DFT results

1. monoclinic Sc4GeTe4 in C2/m, monoclinic, substitutional Bi on the Te site (4-fold site), 1 in 24: PET-OMAD-S (machine-learned potential) substitutional energy 1.9 eV